DFT results

With r²SCAN on r²SCAN+rVV10 geometries, we obtain for the adsorbed product of the step (O)2Sn(NMe2)2* + H2O → (O)2Sn(NMe2)(OH)* + HNMe2 (earlier: Sn(NMe2)4 binds at O-H and loses NMe2 as HNMe2, then the grafted group loses NMe2 as HNMe2 to another O-H) on hydroxylated rutile SnO2(110) with 4.7 terminal and 4.7 bridging OH per nm² (0.78 nm⁻² coverage) (remark: one NMe2 had taken a further hydrogen beforehand, which the equation doesn't show; the product may have lower forms) an adsorption-induced vacuum level shift ΔE_vac (relative to the surface without adsorbate) of -0.56 eV. With r2SCAN meta-GGA, we obtain for a Si dangling bond (backed by three N) after F addition, near the interface of Si3N4 on the polar faces of GaN (N-face (000-1) GaN/a-Si3N4 interface 2, 1.0 Å into the Si3N4) (remark: one site in one model; one charge is only metastable; the glass itself may hold the carrier; a lower structure may be missing; involves a charge at which the stack's own anions bond to each other; the carrier is trapped on other atoms nearby; the same calculation in HSE06 missed its lab check) an Et − Ev (+2/+1), GaN of -0.49 eV. With rev-vdW-DF2, we obtain for HCO adsorbed on Si-terminated Mo3Si(110) with 17.7 × 10¹⁴ atoms/cm² of predeposited Si (simulation cell of 1.35 nm² in the surface plane) (remark: the surface itself rearranges; the search may have missed a lower arrangement of the layer) a minimum adsorbate–surface C–Si distance of 1.98 Å, a minimum adsorbate–surface O–Si distance of 1.70 Å, a d_C–H of the adsorbed species of 1.10 Å and a d_C–O of the adsorbed species of 1.41 Å. With DFT (PBEsol), we obtain for Ti-site co-substituted BaTiO3 perovskite (1 Mg + 1 W, 8-f.u. cell) (most stable configuration found, fully relaxed, monoclinic Cm, pseudocubic a ≤ b ≤ c) (remark: not checked against measurements; the cell is polar, so this may be a frozen ferroelectric's response; includes local shifts around the defects) a polarization P from ionic displacements and formal charges of 16.4 μC cm⁻². With r2SCAN meta-GGA, we obtain for Ag on Zn's site next to In on Zn's site in wurtzite ZnO (space group P63mc) (in its lowest form at each charge) (remark: not checked against measurements) a relaxation volume of the defect with charge +1, electron chemical potential at the VBM of 15.2 Å³, a relaxation volume in charge state +1 with the Fermi level at the conduction band minimum of 16.8 Å³, a sensitivity of the defect formation energy to biaxial tensile strain in the (001) plane, charge state +1, electron chemical potential at the VBM of -197 meV/%, a minimum ∂E_form/∂ε over orientations, uniaxial tension along [100] with lateral relaxation, charge state +1, Fermi level at Ev of -84 meV/% and a max. dE_f/dε over orientations (uniaxial stress ∥ [100], tensile ε > 0, q = +1, EF = E_VBM) of -32 meV/%. With HSE06 hybrid DFT, we obtain for O-vacancy defect near the interface between SiO2 and Si(001) (1.1 angstroms inside the SiO2 (amorphous) from interface 1) (remark: one site in one model; a metastable level; this method missed its lab check) a +2/+1 trap level above the silicon valence band edge of 0.57 eV. Calculations on randomly placed Hf atoms on Al sites in CuAl2 (space group I4/mcm) (11.9 per 100 lattice sites, or 18% of the Al sites) with DFT (PBEsol) yield a Fermi-level DOS per atom of 0.41 states/(eV atom). With harmonic transition-state theory on RPBE//rev-vdW-DF2, we obtain for the loss of one H atom from adsorbed (CH3)2NNH2 to the Mo(110) surface, leaving CH3N(CH2)NH2* and H*, at a chlorine precoverage of 8.0 atoms per nm² (simulation cell of 1.12 nm² in the surface plane) (remark: the layer rearranges into a higher form than its reference, and a lower one may exist; the barrier may be too high, as the path starts above the reactants' lowest state; may be too fast, as any rise to the separated fragments isn't counted; the reactant is unbound in this method, so this means little) a log10(k1/s⁻¹), forward step, T = 200 °C of -4.6, a log10(k1/s⁻¹), forward step, T = 300 °C of -1.8 and a log10(k1/s⁻¹), forward step, T = 400 °C of 0.2. With LAK on r²SCAN geometries, we obtain for a Zn atom (bonded to 4 O; 3.39 Å from the defect) at an O vacancy (charge +2; the missing O was bonded to 2 Ga and 1 Zn; nearest metals Ga at 2.1 Å, Zn at 2.6 Å, Zn at 3.0 Å, Ga at 3.3 Å and Zn at 3.4 Å) in gallium zinc oxide (amorphous, 1 Ga per 5 Zn) (remark: such values missed their lab check; a learned potential made the glass; the sign means little, as η is near 1) an electric quadrupole interaction constant C_Q(⁶⁷Zn) of -17.6 MHz. With optB88-vdW on rev-vdW-DF2 geometries, we obtain for an ordered monolayer of the carboxylic acid C7HF5O2 (R-COOH → RCOO* + ½ H2, R = pentafluorophenyl) on bare Co(0001) (3.81 molecules per nm², 2 per cell) (remark: this kind of calculation missed its lab check; such changes were mostly too negative; noisy by about 0.05 eV) a change in work function after coating (Δφ) of 0.20 eV. Calculations on Ti on La's site in hexagonal La2O3 (space group P-3m1) (net spin 0 μB at charge +1 and 1 μB at charge 0) with HISS (remark: such values missed their lab check) yield a vertical photoionisation energy for electron release from charge state 0 of 3.26 eV. Calculations on a free-standing (001) film of 6 cation layers cut from polar orthorhombic (Pca21) HfO2 (polar axis c, 1×2 cell, with 2 × (OH⁻ added on the positive face and H⁺ added on the negative face), doped with 1 Zr for Hf per 52 Å² cell, dopants in the outermost cation layer at the polarization's negative face) with r²SCAN+rVV10 (remark: not checked against measurements) yield a mean Δ bond vector, doped vs undoped, cation layer 1 from the positive end of the polarization of 0.00 Å, a mean Δ bond vector, doped vs undoped, cation layer 2 from the positive end of the polarization of 0.00 Å, a mean Δ bond vector, doped vs undoped, cation layer 3 from the positive end of the polarization of 0.00 Å, a mean Δ bond vector, doped vs undoped, cation layer 4 from the positive end of the polarization of 0.00 Å, a mean Δ bond vector, doped vs undoped, cation layer 5 from the positive end of the polarization of 0.01 Å and a mean Δ bond vector, doped vs undoped, cation layer 6 from the positive end of the polarization of 0.02 Å. With ωB97M-V/C-PCM//B3LYP-D4, we obtain for the aqueous-phase reaction between S(O)2(OH)(OOH) and Si(GeH3)4 forming H2SO4 and Si(GeH3)3(OGeH3) (undissociated solutes at 1 mol L⁻¹ in pure water, no explicit solvent molecules) (remark: checked against only a few measurements) a G(products) − G(reactants) at 25 °C of -418.0 kJ mol⁻¹. With DD-RSH-CAM, we obtain for S_O in low quartz (SiO2) (remark: a charge may not be stable; the carriers may be the host's own; a further charge may be stable) a max. stable charge state q of 4 e. Calculations on CH2OH* ⟶ HCHO* + H* on the Si-terminated ZrSi2(021) surface (c < a < b) with r²SCAN+rVV10//rev-vdW-DF2 (remark: not checked against measurements) yield a ΔEr (each adsorbed species calculated separately) of -0.39 eV. Calculations on a Zn atom (bonded to 4 O at 1.91 to 2.18 Å) in indium zinc oxide (amorphous, 2 In per 1 Zn) (no defects, quench #5) with r²SCAN with semicore states (remark: such values missed their lab check; a learned potential made the glass) yield an electric quadrupole interaction constant C_Q(⁶⁷Zn) of 29.1 MHz. With HSE06 hybrid DFT, we obtain for the Mg_Al–Zn_Al center in AlN (charge +1, spin 3/2, about C1 symmetry, nucleus: N with 3 Al at 1.91 Å and 1 Mg at 2.25 Å, with the most spin) (remark: the ground state is unsure) a PAW-sphere p spin population of the atom of 0.433 electrons. With r²SCAN on r²SCAN+rVV10 geometries, we obtain for an O atom (in C3NiO3; bonded to C) of the adsorbed product of the step Ni(CO)4 → Ni(CO)3* + CO* on bare W(110) surface (0.88 nm⁻² coverage) (remark: the product may have lower forms) a Bader charge on O in the ground state of -1.12 e. Calculations on the reaction H2S → SH* + H* (dissociative adsorption) on bare p(2×2) reconstruction of Ge(100), dimers buckled (1.28 nm² slab cell) with transition-state theory on rev-vdW-DF2//r²SCAN+rVV10 (remark: r2SCAN+rVV10 missed its lab check on barriers) yield a log10 k (s⁻¹) for barrier crossing from the adsorbed state, 100 °C of 10.0, a log10 k (s⁻¹) for barrier crossing from the adsorbed state, 200 °C of 10.4, a log10 k (s⁻¹) for barrier crossing from the adsorbed state, 300 °C of 10.7 and a log10 k (s⁻¹) for barrier crossing from the adsorbed state, 400 °C of 10.9. With harmonic transition-state theory on r²SCAN+rVV10//rev-vdW-DF2, we obtain for the reaction Al(CH3)* → Al* + CH3* on Al/Cu-terminated η2-CuAl(001) (axes b < c < a) (remark: the same calculation in rev-vdW-DF2 missed its lab check on barriers) a log10(k1/s⁻¹), forward step, T = 200 °C of 7.3, a log10(k1/s⁻¹), forward step, T = 300 °C of 8.1, a log10(k1/s⁻¹), forward step, T = 400 °C of 8.7 and a log10 of the reverse rate constant in s⁻¹ at 300 °C, per site at unit coverages of 7.7. With r²SCAN+rVV10, we obtain for the etch step COF2(g) → COF (on 1 Ni and 1 O) + F (on 2 Ni), with the surface's Ni-O parted (COF2 breaking its C-F bond) on (100)-oriented NiO with a clean surface (lateral cell area of 1.38 nm²) (remark: not checked against measurements; no Hubbard U; the adsorbed state is a chemically bound adduct; the path starts from an adduct) an adsorption energy before reaction (negative if bound) of -1.15 eV. With PBEsol on rescaled r²SCAN geometries, we obtain for an unsupported nanowire of diameter 0.61 nm with its axis along [100], made of orthorhombic Ru2Si (space group No. 62) (Ru8Si4 per period, 12 atoms in total) (remark: functionals differ widely on its moments) a highest atom-resolved magnetic moment of 0.55 Bohr magnetons, an algebraically smallest magnetic moment on any atom (largest moment defined as positive) of -0.55 Bohr magnetons and a net total of the atom-resolved magnetic moments (12-atom cell) of 0.00 Bohr magnetons. With LAK on r²SCAN geometries, we obtain for rutile GeO2 (P42/mnm) with Ta/(Ta+Ge) = 6.25% (2.2×10²¹ cm⁻³) (regularly spaced neutral dopants, constrained to the pristine r2SCAN cell, no SO coupling) (remark: not checked against measurements) a folding-corrected conduction band slope dE/dk relative to the undoped band's, at the energy one electron per dopant would fill up to of 0.99, a conduction-band unfolding weight at the nominal Fermi energy for one electron per impurity of 91 %, a Ta character of the conduction band at the Fermi level corresponding to one electron per dopant of 1.3 % and a site-projected conduction-band weight (replaced atom, before doping, at the level reached with one electron per dopant) of 3.4 %. Calculations on the band of the rock of NH2 bonded to Si (mixed with the bend of CH bonded to two C and Ru; 2 modes per cell) at the reacting site after the step N-H* + Ru(EtCp)(dmpd) → N-Ru(EtCp)* + Hdmpd (dmpd = 2,4-dimethylpentadienyl) on β-Si3N4(0001) with NH2 and NH coverages of 6.0 and 6.0 nm⁻² (lateral cell size 1.5 nm²) with rev-vdW-DF2 (remark: not checked against measurements; the product may have lower forms) yield an out-of-plane IR intensity per cell of 36 km/mol.